Calculations on the reaction CH* + O* → OH* + C* on Ru(10-15) with harmonic transition-state theory on optB88-vdW//rev-vdW-DF2 (remark: the same calculation in rev-vdW-DF2 missed its lab check on barriers) yield a log10 of the forward rate constant in s⁻¹ (200 °C, per site at unit coverages) of 1.2, a log10 of the forward rate constant in s⁻¹ (300 °C, per site at unit coverages) of 3.2, a log10 of the forward rate constant in s⁻¹ (400 °C, per site at unit coverages) of 4.7 and a log10 of the backward rate constant in s⁻¹ (300 °C, per site at unit coverages) of 6.5.
Calculations on the adsorbed product of the step O-Si(nPr)(OMe)2* + H2O → O-Si(OH)(OMe)2* + C3H8 (earlier: Si(nPr)(OMe)3 binds at O-H and loses OMe as MeOH) on α-cristobalite SiO2(101) with 4.9 single silanols per nm² (coverage 0.61 per nm²) with r2SCAN on r2SCAN+rVV10 geometries (remark: the product may have lower forms) yield a shift of the vacuum level by the adsorbate (relative to the adsorbate-free surface) of -0.12 eV.
Calculations on an O atom (bonded to 1 In and 2 Ga; to 1 In, 2 Ga and 1 Zn without the defect; 3.97 Å from the defect) at an O vacancy holding one H (charge +1; as H on metal; the missing O was bonded to 2 In and 2 Zn; nearest metals In at 2.0 Å, Zn at 2.2 Å, In at 2.2 Å, Zn at 2.3 Å and Ga at 3.4 Å) in low-density a-InGaZnO4 model with ρ = 5.24 g·cm⁻³ with r2SCAN meta-GGA (remark: such values missed their lab check; a learned potential made the glass; the sign means little, as η is near 1) yield a quadrupole coupling C_Q of ¹⁷O of 4.52 MHz and a field-gradient asymmetry η of 0.94.
With r2SCAN-D4//ωB97X-D3(BJ), we obtain for the EI fragmentation SnF2(NH2) + e⁻ → [NH2]⁺ + SnF2 + 2e⁻ (gas phase) (remark: not checked against measurements) a thermochemical threshold energy at 0 K of 12.21 eV.
With ωB97M-V//r2SCAN+rVV10, we obtain for the reaction Si3H8(g) + H* → Si2H5* + SiH4(g) (exchange with a surface group; the molecule's Si atom gives one of its own H atoms to the leaving group, and takes the surface's) at a surface Ge atom next to Ge on hydrogen-terminated Si(001)-2×1 surface (periodic surface cell, 2.36 nm²) (remark: not checked against measurements) an adsorption energy before reaction (negative if bound) of -0.61 eV, a reaction energy (from the separated reactants to the separated products) of -0.62 eV, a reaction energy (from the separated reactants to the adsorbed products, before desorption) of -0.90 eV and a desorption energy of the gaseous product of 0.28 eV.
With r2SCAN ΔSCF on r2SCAN+rVV10 geometries, we obtain for a Si atom (in C6H16NSi; bonded to 2 H and N, and to O of the surface) of reacted SiH3(NiPr2) (split into C6H16NSi (on O) and H (on Hf)) on clean monoclinic HfO2(-111) slab (adsorbed at a surface density of 0.76 × 10¹⁴ per cm²) (remark: its lab check passed, but had no case like this; other products may be lower) a core-level Si 2p3/2 binding energy (from the vacuum level of the adsorbate-free surface, calibrated to one measured line) of 106.64 eV.
Calculations on an O atom (bonded to 4 In; 2.63 Å from the defect) at interstitial H (charge -1; as a hydroxyl; nearest metals In at 2.5 Å, In at 2.7 Å, In at 2.7 Å, In at 2.7 Å and In at 2.8 Å) in amorphous InGaO_x (In/Ga = 3/1) with HSE06 on r2SCAN geometries (remark: such values missed their lab check; a learned potential made the glass; it may ionize in a larger cell; metals trap two of the electrons, and in HSE06 such forms are almost never as stable as charge +1) yield a quadrupole coupling C_Q of ¹⁷O of 3.25 MHz.
Calculations on the reaction O(surface) + 2 HF(g) → 2 F(surface) + H2O(g) on F-substituted β-Ga2O3(010) (rearranged, initially clean, 0.7 O replaced per nm², 2 F per replaced O) (1.37 nm^2 surface supercell) with (RPA+rSE)@PBEsol//r2SCAN+rVV10 (remark: not checked against measurements; a rebuilt layer, which a real surface needn't reach) yield a mean reaction energy (from zero up to this coverage) of -2.31 eV.
Calculations on the reaction GeH3C4H9(g) → GeH2C4H9* + H* (dissociative adsorption) at the two atoms of one dimer (bare Si and bare Si) on otherwise H-terminated Si(001)-(2×1) (slab area 2.36 nm² per cell) with r2SCAN+rVV10 yield a change in the cell's outward dipole (at the transition state, from the surface before the step) of 0.51 e Å, a Hirshfeld charge of the reacting Ge atom (at the transition state) of 0.34 e, a Hirshfeld charge of the reacting H atom (at the transition state) of -0.06 e and a change in the cell's outward dipole (with the products adsorbed, from the surface before the step) of 0.19 e Å.
With ωB97M-V//ωB97X-D3(BJ), we obtain for the gas-phase dissociative ionization e⁻ + SnMe3(OH) → SnMe3⁺ + OH + 2 e⁻ (remark: not checked against measurements) a thermochemical threshold energy at 0 K of 10.38 eV.
Calculations on the reaction CH3NH2* → CH3NH* + H* on Mo(321) with RPBE//rev-vdW-DF2 yield an activation barrier from the adsorbed reactant of 0.74 eV and an energy of the transition state relative to the gas-phase reactant of -0.04 eV.
With harmonic transition-state theory on r2SCAN+rVV10//rev-vdW-DF2, we obtain for the Ir(111) surface reaction H* + AlF* → HF* + Al* (remark: the same calculation in rev-vdW-DF2 missed its lab check on barriers; a lower minimum lies just before the saddle; no saddle was found on the path) a log10 of the forward rate constant in s⁻¹ (200 °C, per site at unit coverages) of -14.4, a log10 of the forward rate constant in s⁻¹ (300 °C, per site at unit coverages) of -9.2 and a log10 of the forward rate constant in s⁻¹ (400 °C, per site at unit coverages) of -5.6.
Calculations on the O_N defect in β-Si3N4 (No. 176) (N site at Wyckoff 2c (3-fold axis), q = -1, without phonon–carrier scattering, defect density 1e20 cm⁻³) with PBEsol (partly with r2SCAN force constants) + T-matrix and Boltzmann transport (remark: the same calculation in r2SCAN missed its lab check on dopants that give free carriers; the defect's scattering is probably a little low; this method makes the pure crystal's conductivity far too high) yield a lattice thermal conductivity at 300 K (perpendicular to c) of 69.2 W/(m K) and a lattice thermal conductivity at 300 K (along c) of 138 W/(m K).
With binary-encounter-Bethe (BEB) theory on Hartree-Fock orbitals with an ωB97M-V threshold, we obtain for gaseous GeH2(OH2) (name: aquadihydridogermanium) (remark: not checked against measurements) a peak total electron-impact ionization cross section of 7.28 Å² and an electron energy at the peak of the ionization cross section of 60 eV.
With ωB97X-D3(BJ), we obtain for gaseous TiCl3(OEt)⁻ (doublet, anion of: trichloro(ethoxo)titanium) a zero-point energy of 2.009 eV.